| Crystal | Theory | Ideal work of separation [J/m^2] | Shortest film–substrate distance [angstrom] | Potential step due to the interface dipole [eV] |
|---|---|---|---|---|
| SiC(110) (F4̄3m) with a cubic CaF₂(110) overlayer | r2SCAN+rVV10 | 1.17 | 1.70 | -3.17 |
| trigonal La₂O₂Se(011̄1) with a cubic BeTe(100) overlayer | r2SCAN+rVV10 | 1.20 | 1.51 | 1.82 |